| formula | space group | case | theory | remark | result | measured |
|---|---|---|---|---|---|---|
| VSnSe4 | P-3m1 | +1.5% uniaxial strain along [11-20] | PBE+D3(BJ) | - | electronic density of states near the Fermi level (within about 0.2 eV) 0.442 states/eV per atom; spin polarization ratio near the Fermi energy 69.61 %; maximum local spin moment 1.270 μB; E_strained − E_unstrained 1.033 meV/atom; stress along the uniaxial loading direction (positive for tension) 0.965 GPa | - |
| Al4B4N7P | Pm | - | rVV10 | - | calculated min. direct gap 1.006 eV | - |
| calcium scandium oxide Ca2Sc2O5 | Ima2 | - | DFT-PBE | - | ρ 3.326 g/cm³; mean nearest-neighbor separation 2.072 Å; unit-cell parameter a 14.92 Å; b 5.853 Å; c-axis lattice parameter 5.719 Å; Sc-site bond distance averaged over the first neighbor shell 2.067 Å | - |
| manganese bismuth chloride Mn2BiCl | P3m1 | - | r2SCANh | - | calculated band gap 0.5 eV | - |
| K2SnWO6 | Fm-3m | - | PET-OMat-S (machine-learned potential) | - | bulk modulus B0 154 GPa | - |
| CdAlGaS4 | P2 | +2% uniaxial strain along [100] | HSE06@PBE | doubtful: the step to a band edge, which was taken from another method's bands, may not hold here | calculated band gap 3.3 eV | - |
| niobium vanadium oxide NbVO4 | Cmmm | uniaxial strain ∥ [001]: +0.75% | hybrid DFT (HSE06) | - | maximum local spin moment 1.822 μB | - |
| η2-CuAl | - | - | MACE-MPA-0 (machine-learned potential) | - | formation energy from the elements -0.2 eV atom⁻¹ | formation enthalpy = -9.8 kcal/mol (298 K) |
| strontium niobium sulfide Sr3Nb2S7 | C2/m | under 0.5 GPa pressure | DFT-PBE | - | calculated band gap 0.0 eV | - |
| MoWSTe3 | P3m1 | uniaxial strain ∥ [11-20]: -1% | rev-vdW-DF2 | - | unit-cell parameter a 3.432 Å; c-axis lattice parameter 13.70 Å; ρ 8.308 g/cm³; mean nearest-neighbor separation 2.628 Å; shortest S–neighbor distance in the first coordination shell 2.455 Å; d_max from S to its first coordination shell 2.463 Å | - |
| gallium aluminum arsenide Ga2Al5As7 | C2 | ordered C2 structure with 48% unlike-atom pairs | MACE-MPA-0+D3(BJ) (machine-learned potential) | - | volume per atom 23 Å³/atom | - |
| scandium indium aluminum nitride Sc2In3AlN6 | Amm2 | uniaxial strain ∥ [010]: +3% | revTPSS | - | electron effective mass m* 0.17 m₀ | - |
| B1 LiCl | - | - | DFT-PBE | - | ρ 2.068 g/cm³; mean nearest-neighbor separation 2.572 Å; unit-cell parameter a 5.145 Å; average of the 6 shortest interatomic distances from the Cl site 2.572 Å | density = 2.07 g/cm³ (cubic, 298 K), a = 5.13 Å (rock-salt (B1), 298 K) |
| rhenium chloride ReCl6 | R-3 | under 6 GPa pressure | rev-vdW-DF2 | - | volume per atom 20 Å³/atom | - |
| ordered Hf0.5Zr0.5N | P-6m2 | ordered P-6m2 structure with 25% unlike-atom pairs | DFT-PBEsol | - | formation energy from the elements -1.9 eV atom⁻¹ | - |
| barium strontium chromium oxide Ba3Sr2Cr5O15 | Cmmm | - | PBE+U | - | volume per atom 12 Å³/atom | - |